Calculated properties

PBEsol run on alpha-quartz GeO2 (space group P3121), interstitial Ni, in the lowest form on its migration path (remark: a rival form or path lies close; not checked against measurements) finished: relaxation volume of the defect with charge +2, electron chemical potential at the VBM = 4.5 Å³, relaxation volume for q = +2, EF at the CBM = 14.4 Å³